Compound	System	Theory	Remark	Result
H-transfer step from adsorbed CCHCHCHC(C)CHC to the Ru(0001) surface, CCHCHCHC(C)CHC* → CCHC(C)CHCHCC* + H*	-	RPBE//rev-vdW-DF2	not checked against measurements	energy change of the surface reaction, each species adsorbed on its own 0.59 eV
CH₃C(O)CHC(CH₂)O ligand transfer from adsorbed Mo(CH₃C(O)CHC(CH₂)O)(acac) to the Mo(321) surface leaving adsorbed Mo(acac)	acac: acetylacetonate	r2SCAN+rVV10//rev-vdW-DF2	this method puts whole depositions too far uphill	energy change of the surface reaction, each species adsorbed on its own -0.74 eV
OH* dissociation to H* and O* on the Si-terminated TaSi₂(101̄2) surface	-	optB88-vdW//rev-vdW-DF2	not checked against measurements; the surface itself rearranges	energy change of the surface reaction, each species adsorbed on its own -0.82 eV
AlN (amorphous)	reaction Al-N + HF → Al-F + H-N of one molecule with one Al-N bond, one representative bond of length 1.86 Å between the attacked Al (bound to 4 N) and the departing N (bound to 4 Al, at 84°, 112° and 136° to the bond)	rev-vdW-DF2 on r2SCAN+rVV10 geometries	the same calculation in r2SCAN+rVV10 missed its lab check on reaction energies; a learned potential made the glass; other bonds change too; the search is unsure in glasses with a metal; the molecule falls apart with no barrier; the attacked bond doesn't fully break	reaction energy ΔE referenced to the isolated molecule and the bare glass, negative if favorable 0.24 eV
the reaction PH* → H* + P* on Ni/Si-terminated NiSi(010) (axes b < a < c)	-	optB88-vdW//rev-vdW-DF2	not checked against measurements	energy change of the surface reaction, each species adsorbed on its own -0.48 eV
H-transfer step from adsorbed CH₂OH to the Ni(111) surface, CH₂OH* → CHOH* + H*	-	rev-vdW-DF2	not checked against measurements	energy change of the surface reaction, each species adsorbed on its own -0.32 eV
reaction Rh(MeCp)(chd)* + O* → Rh(chd)* + cyclo[C(CH3)(O)CHCHCHCH]* on Rh(111)	chd: 1,3-cyclohexadiene	optB88-vdW//rev-vdW-DF2	this method puts whole depositions too far uphill	energy change of the surface reaction, each species adsorbed on its own -1.19 eV
hydrogen-passivated Si(100)-2×1 surface with one hydrogen atom on each dimer atom	etch step (*O)2(*SiH)SiH + F2(g) → (*O)(*SiH)SiHF + *OF (F2 breaking the Si-O back bond; O inserted in two of its back bonds), simulation cell of 1.18 nm²	rev-vdW-DF2//r2SCAN+rVV10	not checked against measurements	E(product) − E(separated reactants) -1.83 eV
the reaction CoH* → Co* + H* on Co/Si-terminated CoSi(100)	-	RPBE//rev-vdW-DF2	this method puts whole depositions too far uphill	energy change of the surface reaction, each species adsorbed on its own 0.42 eV
F-transfer step from adsorbed CF₃C(O)CC(O)CF₂O to the Cu(111) surface, CF₃C(O)CC(O)CF₂O* → CF₃C(O)CC(O)CFO* + F*	-	r2SCAN+rVV10//rev-vdW-DF2	not checked against measurements	energy change of the surface reaction, each species adsorbed on its own -0.44 eV
Al(CH₃CH(CH₂)CH₃)3Cl* + Rh(PF₃)₂* → Al(CH₃CH(CH₂)CH₃)2Cl* + Rh(CH₃CH(CH₂)CH₃)(PF₃)₂* on the Al/Rh-terminated RhAl(110) surface	-	optB88-vdW//rev-vdW-DF2	this method puts whole depositions too far uphill; an adsorbate has partly split	energy change of the surface reaction, each species adsorbed on its own -0.46 eV
Pt(CH₂CHCH₂)₂_ads + H_ads → Pt(CH₂CHCH₂)_ads + CH₃CHCH₂_ads over PtSi(011) with Si termination (cell axes b < a < c)	-	r2SCAN+rVV10//rev-vdW-DF2	this method puts whole depositions too far uphill	energy change of the surface reaction, each species adsorbed on its own -0.05 eV
the reaction cyclo[CH2CH2CH2CH2CH2CH2]* → cyclo[CH2CH2CH2CH2CH2CH]* + H* on W(110)	-	rev-vdW-DF2	not checked against measurements	energy change of the surface reaction, each species adsorbed on its own -0.40 eV
amorphous SiO2 with 4.1 OH per nm²	reaction O-[C3H9Si]* + Hf(OiPr)4 → O-Hf(OiPr)3* + [C3H9Si]OiPr (Hf(OiPr)4 = tetraisopropoxohafnium) at a full inhibitor layer of (dimethylamino)trimethylsilane (bound by SiMe3(NMe2) + H* → SiC3H9* + C2H7N; 2.8 per nm²), 1.45 nm² cell	r2SCAN+rVV10	not checked against measurements; one patch of a glass that a learned potential made; the slab has a lower form	reaction energy to the adsorbed products, relative to the separated reactants -0.68 eV
surface decomposition of SiClF₂* to SiClF* + F* on the Si termination of NiSi₂(111)	-	rev-vdW-DF2	not checked against measurements	energy change of the surface reaction, each species adsorbed on its own 0.26 eV
the reaction cyclo[CH2CH2CH2CH2CH2]* → cyclo[CH2CH2CH2CH2CH]* + H* on Ir(211)	-	r2SCAN+rVV10//rev-vdW-DF2	not checked against measurements	energy change of the surface reaction, each species adsorbed on its own -1.02 eV